Computed values

## gaseous Mo(CO)2(CNMe), name: dicarbonyl(methyl isocyanide)molybdenum
ωB97X-D3(BJ) results
E_ZPE: 1.756 eV

## gaseous MoO2Cl(OMe)⁻, doublet, anion of: chloro(methoxo)dioxomolybdenum
ωB97X-D3(BJ) results
E_ZPE: 1.324 eV

## gaseous Si(CF3)3⁻, singlet, anion of: tris(trifluoromethyl)silicon
ωB97X-D3(BJ) results
E_ZPE: 1.144 eV

## gaseous InH(OtBu)⁻, singlet, anion of: (tert-butoxo)hydridoindium
ωB97X-D3(BJ) results
E_ZPE: 3.508 eV

## gaseous FeI2(CO)2⁺, quartet, rearranged, cation of: dicarbonyldiiodoiron
ωB97X-D3(BJ) results
E_ZPE: 0.437 eV
smallest harmonic wavenumber: 32 cm^-1
highest harmonic frequency ω_max: 2328 cm^-1

## gaseous CF3C≡CH, name: 3,3,3-trifluoropropyne
ωB97X-D3(BJ) results
E_ZPE: 0.921 eV
smallest harmonic wavenumber: 185 cm^-1
highest harmonic frequency ω_max: 3477 cm^-1

## gaseous Ti(NH2)(NMe2)⁺, doublet, cation of: amido(dimethylamido)titanium
ωB97X-D3(BJ) results
E_ZPE: 2.912 eV

## gaseous Ga(O2CH)3, name: tris(formato)gallium
ωB97X-D3(BJ) results
E_ZPE: 2.008 eV

## gaseous 2-C5F8, name: octafluoro-2-pentyne
ωB97X-D3(BJ) results
E_ZPE: 1.430 eV

## gaseous [(CuF)2]⁻, doublet, anion of: copper monofluoride dimer
ωB97X-D3(BJ) results
E_ZPE: 0.103 eV

## gaseous AlMeI⁺, singlet, cation of: iodo(methyl)aluminium
ωB97X-D3(BJ) results
E_ZPE: 1.008 eV
smallest harmonic wavenumber: 123 cm^-1
highest harmonic frequency ω_max: 3159 cm^-1

## gaseous Ta(SiMe3)Cl4⁺, doublet, rearranged, cation of: tetrachloro(trimethylsilyl)tantalum
ωB97X-D3(BJ) results
E_ZPE: 3.208 eV